Calculated properties

tetragonal MgNiIn₄(211) [I4/mcm], no spin | r2SCAN+rVV10 | surface energy per unit area: 0.84 J m⁻²
orthorhombic ErTeI [Pmmn] | r2SCAN+rVV10 | volume: 37.0 Å3/atom
Zr3Rh3Ga [Cmcm] | DFT-r2SCAN | calculated band gap: 0.00 eV
monoclinic CuMgInTe₃ [Cm] | DD-r2SCANH with spin-orbit coupling | calculated band gap: 1.33 eV
Y2CrSbO7 [Imma] | DFT-r2SCAN | heat of formation: -2.90 eV/atom
Mn2Fe3Al4 [I4/mmm], no spin | DFT-r2SCAN | volume: 11.4 Å3/atom
AuBr2 [P-1] | DFT-r2SCAN | r2SCAN λep at 0.05 e⁻/atom doping: 0.422 | r2SCAN logarithmically averaged phonon energy ħω_log with 0.05 added electrons per atom: 6.1 meV | r2SCAN superconducting transition temperature from anisotropic theory with 0.05 added electrons per atom: 0.4 K | superconducting critical temperature Tc with 0.05 added electrons per atom in r2SCAN: 0.3 K
hexagonal indium(II) sulfide [P6₃/mmc] | PBEsol, with HSE06's band energies | acoustic-phonon contribution to the hole resistivity, to the nearest 5%: 5 % | momentum relaxation time τm for holes: 21 fs | c-axis hole mobility (tetragonal, trigonal or hexagonal crystal): 180 cm2/V·s | hole mobility μh along the most favorable axis, calculated with full matrix elements: 180 cm2/V·s | absolute value of the Seebeck coefficient S at p = 10¹⁸ cm⁻³ (p-type, same model): 420 μV K⁻¹ | density of states effective mass m*d of holes from HSE06 bands: 0.87 m0
rhombohedral TlYTe₂ [R3̄m], temperature: 900, carriers: electrons, doping: 19 | AMSET, without screening, in r2SCAN with spin-orbit coupling | n-type carrier mobility at 900 K computed with AMSET: 5 cm2/V·s | S (AMSET, ne = 10¹⁹ cm⁻³, T = 900 K): -536 μV K⁻¹ | peak n-type thermoelectric power factor S²σ at 900 K from AMSET: 15.8 μW/(cm K²)
tetragonal FePd₈(110) [I4/mmm] | DFT-r2SCAN | WF: 4.89 eV
orthorhombic CaSmGa₃O₇ [Cmm2] | DFT-r2SCAN (remark: 4f moments left out) | net spin moment: 0.00 Bohr magnetons per atom
zinc-blende Ge₀.₅Si₀.₅ | r2SCAN+rVV10 | r2SCAN Boltzmann-transport lattice thermal conductivity κl along the best-conducting direction at 300 K: 136.73 W/m·K